Computed values

HSE06 predicts that Sn on Si's site next to interstitial C in diamond cubic Si [Fd-3m] (charge +1, spin 1/2, about Cs symmetry, nucleus: Si with 1 C at 1.78 Å and 3 Si at 2.31 to 2.65 Å, 1.78 Å from the atom with the most spin) (remark: sensitive to the k-mesh) has a net spin on the atom (in its Voronoi cell) of 0.009 electrons, a net s spin on the atom (in its PAW sphere) of -0.004 electrons, a net p spin on the atom (in its PAW sphere) of -0.011 electrons and a net d spin on the atom (in its PAW sphere) of 0.015 electrons.